DFT results

transition-state theory on r2SCAN+rVV10 predicts that a single Bi adatom on the Os(0001) surface (remark: this method missed its lab check on barriers; only a scale, as the barrier is under 3 kT) has a rate per path of hopping in the easiest direction (400 °C) of 7e+10 s⁻¹.
transition-state theory on r2SCAN+rVV10 with PBEsol's prefactor predicts that a single Co adatom on the Cu(111) surface whose outermost layer is one-quarter Mn (remark: not checked against measurements; the added element's arrangement is assumed) has a rate per path of hopping in the easiest direction (25 °C) of 1.2e+06 s⁻¹, a rate per path of hopping in the easiest direction (100 °C) of 2.4e+07 s⁻¹, a rate per path of hopping in the easiest direction (250 °C) of 7e+08 s⁻¹ and a rate per path of hopping in the easiest direction (400 °C) of 4.6e+09 s⁻¹.
transition-state theory on r2SCAN+rVV10 predicts that Ga_1 on monolayer MoSe2 (remark: this method missed its lab check on barriers; the program warned about an electronic state; may depend on the cell and k-mesh; only a scale, as the barrier is under 3 kT) has a rate per path of hopping in the easiest direction (400 °C) of 3.1e+11 s⁻¹.
transition-state theory on PBEsol with r2SCAN+rVV10's prefactor predicts that a single W adatom on the Mo(110) surface whose outermost layer is one-quarter Ru (remark: not checked against measurements; the added element's arrangement is assumed) has a rate per path of hopping in the easiest direction (25 °C) of 6.5e-09 s⁻¹, a rate per path of hopping in the easiest direction (100 °C) of 8.7e-05 s⁻¹, a rate per path of hopping in the easiest direction (250 °C) of 4.4 s⁻¹ and a rate per path of hopping in the easiest direction (400 °C) of 1800 s⁻¹.
transition-state theory on r2SCAN+rVV10 with PBEsol's prefactor predicts that a single Mn adatom on Rh(111) under 3% of biaxial tension (remark: not checked against measurements; the slab's magnetism may be an artefact; only a scale, as the barrier is under 3 kT) has a rate per path of hopping in the easiest direction (250 °C) of 1.4e+11 s⁻¹ and a rate per path of hopping in the easiest direction (400 °C) of 2.7e+11 s⁻¹.
transition-state theory on rev-vdW-DF2 with r2SCAN+rVV10's prefactor predicts that Bi_1 on monolayer WSe2 (remark: the same calculation in r2SCAN+rVV10 missed its lab check on barriers; a closer site of lower spin may have been missed; only a scale, as the barrier is under 3 kT) has a rate per path of hopping in the easiest direction (25 °C) of 1.2e+11 s⁻¹, a rate per path of hopping in the easiest direction (100 °C) of 1.5e+11 s⁻¹, a rate per path of hopping in the easiest direction (250 °C) of 1.8e+11 s⁻¹ and a rate per path of hopping in the easiest direction (400 °C) of 2e+11 s⁻¹.
transition-state theory on r2SCAN+rVV10 gives a single Zn adatom on the Au(111) surface (remark: this method missed its lab check on barriers) a rate per path of hopping in the easiest direction (25 °C) of 4.5e+10 s⁻¹ and a rate per path of hopping in the easiest direction (100 °C) of 9.7e+10 s⁻¹.
transition-state theory on HSE06//r2SCAN+rVV10 with r2SCAN+rVV10's prefactor predicts that a single Pt adatom on monolayer h-BN (remark: the same calculation in r2SCAN+rVV10 missed its lab check on barriers) has a rate per path of hopping in the easiest direction (25 °C) of 3.3 s⁻¹, a rate per path of hopping in the easiest direction (100 °C) of 740 s⁻¹, a rate per path of hopping in the easiest direction (250 °C) of 350000 s⁻¹ and a rate per path of hopping in the easiest direction (400 °C) of 1.1e+07 s⁻¹.
transition-state theory on PBEsol predicts that a single Os adatom on the Pd(111) surface (remark: the same calculation in r2SCAN+rVV10 missed its lab check on barriers; functionals disagree on its spin) has a rate per path of hopping in the easiest direction (25 °C) of 6.6e+10 s⁻¹.
transition-state theory on r2SCAN+rVV10 gives a single Au atom adsorbed on Pt(111) at a biaxial strain of −3% (remark: not checked against measurements; the adatom is partly embedded, or the surface buckles under it; probably depends on the cell's size; the program warned about an electronic state; the prefactor is assumed, and may be tenfold off) a rate per path of hopping in the easiest direction (25 °C) of 1.8e+10 s⁻¹, a rate per path of hopping in the easiest direction (100 °C) of 7.3e+10 s⁻¹ and a rate per path of hopping in the easiest direction (250 °C) of 3.9e+11 s⁻¹.
transition-state theory on RPBE with r2SCAN+rVV10's prefactor gives a single Ni adatom on W(110) under 3% of biaxial compression (remark: not checked against measurements) a rate per path of hopping in the easiest direction (25 °C) of 27000 s⁻¹, a rate per path of hopping in the easiest direction (100 °C) of 960000 s⁻¹, a rate per path of hopping in the easiest direction (250 °C) of 5.7e+07 s⁻¹ and a rate per path of hopping in the easiest direction (400 °C) of 5.4e+08 s⁻¹.
transition-state theory on PBEsol with r2SCAN+rVV10's prefactor predicts that a single Zn adatom on the Ir(111) surface (remark: the same calculation in r2SCAN+rVV10 missed its lab check on barriers; only a scale, as the barrier is under 3 kT) has a rate per path of hopping in the easiest direction (400 °C) of 2e+11 s⁻¹.
transition-state theory on HSE06//r2SCAN+rVV10 with r2SCAN+rVV10's prefactor predicts that a single Mg adatom on monolayer MoTe2 (remark: the same calculation in r2SCAN+rVV10 missed its lab check on barriers; only a scale, as the barrier is under 3 kT) has a rate per path of hopping in the easiest direction (25 °C) of 7.1e+11 s⁻¹, a rate per path of hopping in the easiest direction (100 °C) of 9.7e+11 s⁻¹, a rate per path of hopping in the easiest direction (250 °C) of 1.4e+12 s⁻¹ and a rate per path of hopping in the easiest direction (400 °C) of 1.7e+12 s⁻¹.
transition-state theory on RPBE with r2SCAN+rVV10's prefactor predicts that a single Rh adatom on the Nb(110) surface (remark: the same calculation in r2SCAN+rVV10 missed its lab check on barriers) has a rate per path of hopping in the easiest direction (25 °C) of 15000 s⁻¹, a rate per path of hopping in the easiest direction (100 °C) of 590000 s⁻¹, a rate per path of hopping in the easiest direction (250 °C) of 4e+07 s⁻¹ and a rate per path of hopping in the easiest direction (400 °C) of 4.1e+08 s⁻¹.
transition-state theory on r2SCAN+rVV10 with PBEsol's prefactor gives a single S adatom on the Ru(10-10) surface (remark: this method missed its lab check on barriers; the slab's magnetism may be an artefact) a rate per path of hopping in the easiest direction (25 °C) of 460 s⁻¹, a rate per path of hopping in the easiest direction (100 °C) of 47000 s⁻¹, a rate per path of hopping in the easiest direction (250 °C) of 9.1e+06 s⁻¹ and a rate per path of hopping in the easiest direction (400 °C) of 1.7e+08 s⁻¹.
transition-state theory on HSE06//r2SCAN+rVV10 predicts that a single Zn adatom on Si(111), with one Cl on each top Si atom (remark: the same calculation in r2SCAN+rVV10 missed its lab check on barriers; a barrier under about 0.01 eV isn't resolved; the prefactor is assumed, and may be tenfold off; only a scale, as the barrier is under 3 kT) has a rate per path of hopping in the easiest direction (25 °C) of 4.6e+12 s⁻¹, a rate per path of hopping in the easiest direction (100 °C) of 6.1e+12 s⁻¹, a rate per path of hopping in the easiest direction (250 °C) of 9.1e+12 s⁻¹ and a rate per path of hopping in the easiest direction (400 °C) of 1.2e+13 s⁻¹.